Simulation summary

compound  case  theory  remark  O 1s BE shift (initial state only) vs. mean O BE of the defect-free film [eV]  initial-state contribution to the O 1s binding energy shift, referenced to the same atom with no defect present [eV]
amorphous ternary oxide containing indium and gallium in a mole ratio of 1 to 2  O atom (neighbours Ga at 1.82 Å (which has 5 O), Ga at 1.85 Å (4 O), In at 2.09 Å (6 O); 3.66 Å from the defect) at interstitial H (charge -1; as H on metal; nearest metals Ga at 1.5 Å, Ga at 1.9 Å, Ga at 2.8 Å, In at 3.0 Å and Ga at 3.1 Å)  r²SCAN  not checked against measurements; a learned potential made the glass; usually not the lowest form at this charge; without the cell's charged background, about 0.2 eV higher per unit of positive charge; with the core hole its sign may differ  -0.30  -0.32